Simulation summary

Within transition-state theory on r2SCAN+rVV10, a single Ti adatom on single-layer WS<sub>2</sub> with its in-plane lattice constant expanded by 1.5% in both directions (remark: this method missed its lab check on barriers) is found to have a Γ<sub>hop</sub> per path in the easiest direction at 25 °C of 280000 s⁻¹, a Γ<sub>hop</sub> per path in the easiest direction at 100 °C of 9.9e+06 s⁻¹, a Γ<sub>hop</sub> per path in the easiest direction at 250 °C of 5.7e+08 s⁻¹ and a Γ<sub>hop</sub> per path in the easiest direction at 400 °C of 5.4e+09 s⁻¹.
Cd on the Ga site in monoclinic gallium(III) oxide (Ga site with 6 O ligands, mean bond length 2.00 Å, net spin moment 2 μB when the charge is +1 and 1 μB when it is 0) was studied in HSE06 (remark: the host also self-traps holes; such barriers missed their lab check, and real ones can be far lower), where its hole capture barrier E<sub>b</sub> (classical, CCD, initial charge state q = 0) equals 0.00 eV and its ΔE<sub>b</sub> for h⁺ capture (Marcus), initial charge state 0 equals 0.01 eV.